Simulation summary

| formula | symmetry | system | theory | remark | result |
|---|---|---|---|---|---|
| non-crystalline Ga2O3 | - | reaction Ga-O + H2 → Ga-H + H-O of one molecule with one Ga-O bond, at one 1.78 Å bond picked for a low transition state and for a low product, with the attacked Ga bonded to 4 O, and the leaving O to 2 Ga at an angle of 140° to the bond | transition-state theory on r2SCAN+rVV10 | not checked against measurements; a learned potential made the glass; reducing the cations instead may be far more favourable; the attacked bond doesn't fully break; no tunnelling or back reaction | log10 of the attempt frequency in s⁻¹ at 25 °C, including the zero-point energy factor 13.7; log10 of the attempt frequency in s⁻¹ at 400 °C, including the zero-point energy factor 13.1; log10 of the attempt frequency in s⁻¹ at 900 °C, including the zero-point energy factor 12.8 |
| self-standing CeO2(110) film of 8 cationic layers derived from the bulk Fm-3m fluorite structure | - | with 2 HCl taken up on each face per 42 Å² cell | r2SCAN+rVV10 | the same calculation in HSE06 missed its lab check; sensitive to the arrangement of H; the k-mesh can miss a band edge | ionisation energy I from bulk Ev at the face with higher E_vac 7.81 eV; bulk-referenced ionization potential on the side with the lower vacuum level 7.61 eV |
| molybdenum | Im-3m, cubic | ordered substitutional alloy with Ge occupying 1/16 of the Mo sites, neutral Mo15Ge cell of symmetry Pm-3m, in tension along [100], other stresses relaxed | DFT-r2SCAN | - | lateral strain ε_lat normal to the plane containing the load axis and [010] at 1% longitudinal tensile strain -0.3 %; lateral strain ε_lat normal to the plane containing the load axis and [010] at 2.5% longitudinal tensile strain -0.7 %; lateral strain ε_lat normal to the plane containing the load axis and [010] at 5% longitudinal tensile strain -1.4 %; lateral strain ε_lat normal to the plane containing the load axis and [010] at 7.5% longitudinal tensile strain -2.1 %; lateral strain ε_lat normal to the plane containing the load axis and [010] at 10% longitudinal tensile strain -2.8 %; lateral strain ε_lat normal to the plane containing the load axis and [010] at 12.5% longitudinal tensile strain -3.6 % |
| zircon (ZrSiO4) | - | Y_{Zr} center, charge +1, spin 1, about C1 symmetry, nucleus: Zr with 8 O at 2.06 to 2.31 Å, 7.08 Å from the atom with the most spin | r2SCAN on HSE06 geometries | - | quadrupole interaction constant eQV_zz/h for zirconium-91 -23.5 MHz; spin density integrated over the atom's Voronoi cell -0.013 electrons |
| beta-silicon nitride | - | Mg_{Si}-Ti_{Si} associate, net spin 1 μB at charge -1 and 0 μB at charge -2 | DFT-HSE06 | such values missed their lab check | ħΩ (charge -1, -1/-2 configuration coordinate) 65 meV; relaxation energy in charge state -2, from the equilibrium geometry of charge state -1 0.91 eV; Huang–Rhys factor S for relaxation in charge state -2 from the geometry of charge state -1 11; ħΩ (charge -2, -1/-2 configuration coordinate) 75 meV; full width at half maximum of the emission band at 0 K for electron capture at charge -1 0.67 eV |
| periclase (magnesium oxide) | - | N_{O}-V_{Mg} associate, charge 0, spin 1/2, about Cs symmetry, nucleus: Mg with 5 O at 1.96 to 2.14 Å and 1 N at 2.10 Å, 2.1 Å from the atom with the most spin | DFT-HSE06 | this charge is never the stable one | ²⁵Mg nuclear quadrupole coupling constant -5.85 MHz; nuclear quadrupole coupling asymmetry η 0.88; spin density integrated over the atom's Voronoi cell 0.032 electrons; s-orbital spin population in the atom's PAW sphere -0.002 electrons; Np↑ − Np↓ in the atom's PAW sphere 0.004 electrons; d-orbital spin population in the atom's PAW sphere 0.007 electrons |
| oxygen-doped P6₃mc InN with 1.39% substitution on the nitrogen sublattice (4.5×10²⁰ dopant atoms/cm³) | - | periodic array of neutral dopants, at the undoped r2SCAN lattice, no spin-orbit coupling | DFT-r2SCAN | not checked against measurements | VBM shift upon doping, with host-core alignment -0.028 eV; valence-band-edge spectral weight after doping 98 %; O character at the top of the valence band 0.2 % |
| Pca2_1 ZrO2 (101) slab in vacuum (8 cation layers) | - | polar axis c, with 3 × (O replaced by NH) on each face per 37 Å² cell | LDA on r2SCAN+rVV10 geometries | not checked against measurements; includes the effect of the field from its faces' net charge; it may have no barrier to the lower form; only metastable | area-normalized excess energy ΔE/2A (average of both faces, relative to the crystal and free NH3 and H2O at 0 K) 3.205 J/m^2; energy with respect to the bulk monoclinic (P21/c) phase and isolated NH3 and H2O molecules at 0 K 967.3 meV per cation |
| HfZrO4 | Pc | La on Zr's site next to Si on Hf's site, an ordered alloy, in its lowest form at each charge | DFT-HSE06 | not checked against measurements | Ω_rel for q = -1 with EF at the valence-band maximum 15.4 Å3; charge-state -1 relaxation volume, Fermi level pinned to the conduction band edge 13.7 Å3; biaxial strain coefficient of the formation energy ((001) plane, tensile strain positive) in charge state -1, Fermi energy at the valence-band maximum -320 meV/%; strain coefficient of the formation energy for uniaxial stress along [100], tension positive, charge state q = -1, EF = VBM -109 meV/% |
| Si(110) covered with hydrogen except at the reacting site | - | band of the bend of SiH bonded to three Si (4 modes per cell) at the reacting site before the step Br* + H* → HBr(g) (at two bonded surface atoms (Ge-Br and Ge-H)), 1.3 nm² cell | r2SCAN+rVV10 | - | mean harmonic wavenumber weighted by IR intensity 622 cm-1; ω_harm (D in place of H) 465 cm-1 |
| bare InP(110) | - | C atom (bonded to 3 H and Si; one of 2 alike) of intact adsorbed SiMe2(NMe2)2, coverage 0.68 per nm² | r2SCAN ΔSCF on r2SCAN+rVV10 geometries | its lab check passed, but had no case like this | BE(C 1s) relative to E_vac of the surface prior to adsorption (single-line experimental calibration) 289.47 eV |
| ordered inverse spinel zinc orthostannate | P4122, tetragonal | Cu_{i} center | DFT-r2SCAN | - | Bader charge on Cu for defect charge state q = +3 1.24 e; Bader charge on Cu for defect charge state q = +2 1.16 e; Bader charge on Cu for defect charge state q = +1 0.67 e |